[GFN1-xTB (tight binding)] InGa2N3 (space group P3m1), +2% biaxial strain in the (0001) plane: volume = 14.6 Å³ per atom
[PBE] PtZrSSe3, atomically thin sheet, -0.75% biaxial strain in its plane: energy relative to the unstrained cell = 1.295 meV/atom, mean in-plane stress, positive in tension = -0.627 N/m
[PBE] trigonal Ti3Ta3Ru4Cu2 (space group P-3m1), +2.4% biaxial strain in the (0001) plane: volume = 15.6 Å³ per atom
[PBE+D3] tetragonal Ca5OSe4 (space group I4/mmm): volume = 24.0 Å³ per atom
[PBE+D3(BJ)] Mo3ReS8 (space group P-6m2), +3% biaxial strain in the (0001) plane: lattice constant a = 3.242 Å, lattice constant c = 23.75 Å, density = 5.613 g/cm³, mean distance to the nearest neighbour = 2.412 Å, shortest distance from Mo to its first shell of neighbours = 2.420 Å, longest distance from Mo to its first shell of neighbours = 2.421 Å
[PBEsol] monoclinic ordered GaP0.25As0.75 (space group Cm): lowest optical phonon at the zone centre (negative if imaginary) = 54.84 cm⁻¹
[PBEsol] hexagonal Ca2AsBr (space group P-6m2): lowest optical phonon at the zone centre (negative if imaginary) = 75.49 cm⁻¹
[EAM (force field)] Cu (space group Fm-3m), +1% uniaxial strain along [111]: energy relative to the unstrained cell = 0.728 meV/atom, uniaxial stress, positive in tension = 2.060 GPa
[SevenNet-l3i5 (machine-learned potential)] trigonal In2AlGaN4 (space group P3m1), +1.6% uniaxial strain along [11-20]: energy relative to the unstrained cell = 1.908 meV/atom, uniaxial stress, positive in tension = 2.800 GPa
[SevenNet-l3i5 (machine-learned potential)] trigonal Ga5BAs6 (space group P3m1), -3% biaxial strain in the (10-10) plane: energy relative to the unstrained cell = 13.45 meV/atom, mean in-plane stress, positive in tension = -3.304 GPa
[PET-MAD-S 1.6+D3(BJ) (machine-learned potential)] InAlSb2 (space group P3m1): volume = 31.6 Å³ per atom
[HSE06@PBE] monoclinic ordered Ge1.5Si1.5N4 (space group Cc), +1.5% biaxial strain in the (001) plane: calculated band gap = 4.20 eV
[PBEsol+D3(BJ)] rhombohedral Mg2SnSiO6 (space group R3): hole mass (harmonic mean over directions) = 2.037 m_e, shear modulus (Hill average) = 101.3 GPa, Young's modulus (Hill average) = 254.6 GPa, elastic constant C11 = 363.5 GPa, elastic constant C12 = 141.8 GPa
[r2SCAN+SOC] monoclinic Hf2Mo5N7 (space group C2/m) (remark: doubtful: it includes the strain energy of another functional's geometry): formation energy = -0.66 eV per atom
[revPBE] hexagonal HfSeTe (space group P-6m2) (remark: doubtful: it includes the strain energy of another functional's geometry): formation energy = -0.88 eV per atom
[rev-vdW-DF2] As2SiMoO8 (space group Pm): density = 3.799 g/cm³, mean distance to the nearest neighbour = 1.732 Å, lattice constant a = 4.849 Å, lattice constant b = 6.782 Å, lattice constant c = 5.347 Å, β of the conventional cell = 92.53 °